Simulation summary

We ran HSE on orthorhombic MgSSeTe$_{2}$Zn$_{3}$ (Pmm2) (remark: doubtful: it includes the strain energy of another functional's geometry) and found that its energy of mixing from MgZn3SSe3 and MgZn3STe3 in the Pmm2 structure is 8.043 meV/atom.